1. Zr12AlGaO2 in R-3, #148: SevenNet-0 (machine-learned potential) Debye temperature (elastic) 186.1 K
2. CaCo2Si2N in I4/mmm, (100) surface, 5.5 Å film: HSE06 work function φ 4.33 eV
3. Zr3O in P6_322, #182, Pd_{Zr} defect, substitution level 1/18: HSE06 substitution energy E_sub 0.32 eV
4. Cu4ZnCdSi2S4Se4 in P1: PBEsol (remark: doubtful: it relaxed to a cell whose proportions differ from the given one's by over 8%) directionally averaged hole effective mass (harmonic mean) 0.344 m₀, ΔH_mix relative to Cu2ZnSiS2Se2 (C2) and Cu2CdSiS2Se2 (C2) 4.416 meV/atom